Simulation summary

FeH2Ti (Pmma, orthorhombic)
functional: r2SCAN meta-GGA
density of states within about 0.2 eV of the Fermi level: 0.327 states/eV per atom
spin polarisation near the Fermi level: 32.52 %
largest spin moment on one atom: 1.819 μB

Al4Se3Te3 (P2/m, monoclinic)
functional: DFT-LDA
calculated band gap: 0.0 eV